Calculations on the monoanion [AuCl4]⁻ in water solution (square-planar geometry, singlet state) with ωB97M-V/SMD//B3LYP-D4 with no outer waters yield a HOMO energy of -10.027 eV, an energy of the lowest unoccupied molecular orbital (which may be diffuse) of -2.040 eV, a gas-to-solution transfer energy (continuum solvent model) of -178.7 kJ mol⁻¹ and a dipole moment (origin at the center of mass) of 0.01 D.
With r²SCAN, we obtain for wurtzite AlN with Lu on 33.3% of the cation sites ((0001) film at +2% biaxial strain, one quasi-random Al32Lu16N48 cell, single domain) (remark: not checked against measurements) a piezoelectric coefficient e33 of 2.61 C m⁻², a piezoelectric coefficient e31 of -0.67 C m⁻², a piezoelectric coefficient e15 of -0.16 C m⁻² and an effective piezoelectric stress coefficient e31,f of a clamped film of -2.25 C m⁻².
With RPBE, we obtain for the hcp Ru(0001)/3.5 S atoms per nm²/hcp Ru(0001) junction (layers listed bottom to top, close-packed directions aligned) (remark: the same calculation in r2SCAN missed its lab check; an idealized interface; the parted faces rebuild) a minimum work of separation of 3.41 J/m2.
Calculations on an O atom (bonded to 4 Zn; to 3 Zn without the defect; 2.55 Å from the defect) at an O vacancy holding one H (charge -1; as H on metal; the missing O was bonded to 1 In and 3 Zn; nearest metals Zn at 1.5 Å, Zn at 1.8 Å, In at 2.0 Å, Zn at 2.5 Å and Zn at 3.1 Å) in amorphous In-Zn oxide (In:Zn = 1:3) with r²SCAN (remark: such values missed their lab check; a learned potential made the glass; it may ionize in a larger cell; metals trap two of the electrons, and in HSE06 such forms are almost never as stable as charge +1) yield an oxygen-17 quadrupolar coupling C_Q of 3.94 MHz and a η (EFG) of 0.39.
With r²SCAN, we obtain for the recoil ejection of SiH from the surface of H-terminated Si0.5Ge0.5(100)-(2×1) (one H per dimer atom) (kick 25° from the outward normal at a random open azimuth to the group SiH as a whole, which has 3 Si-Ge bonds to the surface and whose Si lies 1.47 Å below the highest atom, 1.22 nm² cell at 0 K) (remark: Bader's method divides the host's own bonds unreliably) an atoms-in-molecules (AIM) charge on the kicked Si before the impulse of 0.91 e and a mean Bader charge ⟨q_Ge⟩ of its bonding partners before the recoil of -0.13 e.
Calculations on gaseous CoMe2 (name: dimethylcobalt) with ωB97M-V//ωB97X-D3(BJ) yield a ground-state multiplicity of 4.
Calculations on a full inhibitor layer of 3-hexyne (bound by hexyne → C6H9* + ½ H2) on Cu(111) (clean surface) (2.7 molecules per nm² in a 1.48 nm² surface cell) with rev-vdW-DF2//r2SCAN+rVV10 (remark: r2SCAN+rVV10 missed its lab check on layers' densities and losses) yield a mean ΔE_rxn per molecule of -0.41 eV and a reaction energy for re-adsorption of the most weakly bound molecule of -0.18 eV.
Calculations on electron-impact ion-pair formation from gas-phase AlCl2(OSiH3) yielding AlCl2⁻ and rearranged SiH3O⁺ with CCSD(T)//ωB97X-D3(BJ) (remark: not checked against measurements) yield a reaction threshold energy from thermochemistry at 0 K of 9.61 eV.
Calculations on the reactant complex of the gas-phase ligand exchange HfF4 + AlH(CH3)2 → HfHF3 + Al(CH3)2F (singlet) with PBE0-D3(BJ)//ωB97X-D3(BJ) (remark: not checked against measurements) yield a relative enthalpy ΔH at 298 K (isolated reactants taken as zero) of -86.7 kJ mol⁻¹.
Calculations on the surface reaction PFO_ads → PF_ads + O_ads on single-crystal Mo(110) with RPBE//rev-vdW-DF2 yield a reaction barrier measured from the adsorbed reactant of 0.48 eV.
Calculations on the gas-phase dissociative electron attachment e⁻ + GeMe3(OH) → GeMe3⁻ + OH with B2GP-PLYP-D3(BJ)//ωB97X-D3(BJ) (remark: not checked against measurements) yield a reaction threshold energy from thermochemistry at 0 K of 3.40 eV.
Calculations on gaseous MoO2Cl2(OH2)⁻ (doublet, in loosely held pieces, anion of: aquadichlorodioxomolybdenum) with ωB97X-D3(BJ) yield a ZPE of 0.902 eV, a min. harmonic vib. freq. of 30 cm⁻¹ and a highest harmonic frequency of 3824 cm⁻¹.
With transition-state theory on optB88-vdW//r2SCAN+rVV10, we obtain for the reaction [C5H7O2]* + Ru(tmm)(CO)3 → [C5H7O2]Ru(tmm)(CO)2* + CO (Ru(tmm)(CO)3 = tricarbonyl(trimethylenemethane)ruthenium) at a full inhibitor layer of acetylacetone (enol) (bound by Hacac + OH* → C5H7O2* + H2O; 2.0 per nm²) on amorphous TiO2 with 4.1 OH per 100 Å² of surface (1.46 nm² surface unit cell, gas-phase pressure of 10 Pa) (remark: not checked against measurements; one patch of a glass that a learned potential made; with estimated vibrations) a log10 of the net turnover frequency in s⁻¹ at 150 °C, neglecting competing reactions of -10.3, a log10 of the net turnover frequency in s⁻¹ at 250 °C, neglecting competing reactions of -8.5 and a log10 of the net turnover frequency in s⁻¹ at 350 °C, neglecting competing reactions of -7.2.
With PBE0-D3(BJ)//ωB97X-D3(BJ), we obtain for the dissociation of gaseous SiF(NH2) into SiF and NH2 (remark: not checked against measurements) a bond cleavage energy at 0 K of 4.51 eV.
With DD-PBE0 on HSE06 geometries, we obtain for a Ge substitutional on N in wurtzite aluminium nitride (P63mc, no. 186) (charge +1, spin 1, about Cs symmetry, nucleus: Al with 4 N at 1.86 to 1.93 Å, 4.71 Å from the atom with the most spin, mean of 2 alike) a spin density integrated over the atom's Voronoi cell of 0.008 electrons.
Calculations on the etch step *AlF3 + HCl(g) → *AlF3-Cl + H (on 1 O) (HCl splitting its H-Cl bond) on fluorinated α-Al2O3(0001), with 15.3 bridging F per nm² (A = 1.37 nm² per surface cell) with r2SCAN+rVV10 (remark: not checked against measurements; a surface atom is also pulled from its site; the reacting atom has left the lattice) yield an energy change from the separated reactants to the product of 0.51 eV.
With rev-vdW-DF2, we obtain for MeNH2 adsorbed on bare NiSi(010), in the setting Pnma, whose b is the shortest axis (undissociated, 0.89 molecules/nm²) (remark: not checked against measurements; the thin slab distorts; the surface is metastable, as it has a lower form) a ΔE_ads (negative means binding) of -1.44 eV.
With r²SCAN, we obtain for the hcp Ru(0001) / Al-terminated θ-CuAl2(110) junction (from bottom to top, 3:1 cell coincidence, strain no more than 2.3%, close-packed rows aligned) (remark: an idealized interface) an interfacial layer separation between the bottom Ru and the top CuAl2 of 1.77 Å, a d_min(Ru–Al) across the lower Ru/upper CuAl2 interface of 2.46 Å and a d_min(Ru–Cu) across the lower Ru/upper CuAl2 interface of 2.67 Å.
With rev-vdW-DF2, we obtain for the Ta(NH3)I5 adsorbate on an ε-TaN(10-11) slab with N termination (remark: some starts fell apart, so it may be short-lived) a q_Bader(ads) of -0.81 e, a Δφ on adsorption at 1.12 nm² per adsorbate of 0.26 eV and a highest adsorbate normal-mode frequency (harmonic approximation) of 3405 cm⁻¹.
With PBE0-D3(BJ)/SMD//B3LYP-D4, we obtain for the aqueous reaction HF + GeH(SiH3)3 → GeF(SiH3)3 + H2 (undissociated molecules at 1 mol/L in pure water, no explicit solvent) (remark: checked against only a few measurements; the continuum hydrates HF too weakly) a change in Gibbs energy on reaction at 25 °C of -6.5 kJ mol⁻¹.
Calculations on a Co substitutional on Si in 4H-carborundum (h configuration on the Si sublattice, M(q = 0) = 3 μ_B, M(q = -1) = 4 μ_B, with the q = 0 state metastable) with HSE (remark: the spin is unsure; such energies were too low in their lab check) yield a vertical photoluminescence energy for electron capture at charge 0 of 2.00 eV, a vertical optical ionization energy, electron to the conduction band, initial charge state -1 of 2.56 eV, a photon energy of vertical emission on hole capture at charge -1, if radiative of 0.58 eV and a vertical photoionisation energy for hole release from charge state 0 of 1.14 eV.
With rev-vdW-DF2 on r2SCAN+rVV10 geometries, we obtain for the reaction Si-CH3 + CH3OH → Si-OCH3 + CH4 of one molecule with one Si-CH3 bond in OSG network (SiCOH) of composition Si27C18O45H54 with 1.5 silicon atoms per CH3 group (at one 1.84 Å bond picked for a low transition state and for a low product, with the attacked Si bonded to 3 O and 1 C, and the leaving C to 3 H and 1 Si at angles of 109°, 112° and 112° to the bond) (remark: barely checked against measurements; the glass is a bond-switching model; probably about 0.2 eV too low, to judge by coupled cluster on molecules) a transition-state energy relative to the gas-phase molecule and pristine glass of 1.41 eV and an ETS − E(lowest state of the molecule beside the bond) of 1.97 eV.
Calculations on a Mg interstitial in disilicon dinitride oxide (Cmc21, no. 36) (most stable configuration on the diffusion path) with r²SCAN (remark: not checked against measurements) yield a lowest diagonal component of the elastic dipole tensor in its principal axes, for charge state +2 and a Fermi level at the valence band edge (positive if it swells the crystal) of -11.6 eV, a middle of the three eigenvalues of the elastic dipole P, charge state q = +2, Fermi level pinned at the VBM, P > 0 for expansion of -11.5 eV and a P1 in the +2 charge state for EF = Ev (elastic dipole principal values ordered P1 ≥ P2 ≥ P3, positive for dilatation of the crystal) of -9.5 eV.
With r²SCAN, we obtain for a substitutional nitrogen impurity (N_O) in an amorphous oxide of In and Zn in the atomic ratio 1:2 (in place of an O atom that was bonded to two Zn (2.02, 2.04 Å) and two In (2.09, 2.16 Å)) (remark: a learned potential made the glass; not checked against measurements, and a related check on crystals missed; a single hole may be bound too weakly; one site in one model; in a larger cell the conduction band may take its electrons) a charge-state transition level (0/1−) under the CBM of 0.26 eV and a charge-state transition level (0/1−) referenced to the VBM of 0.71 eV.